Simulation summary

r2SCAN+rVV10 run on sodium aluminum telluride NaAlTe2 in I4/mcm finished: E_f = -0.81 eV per atom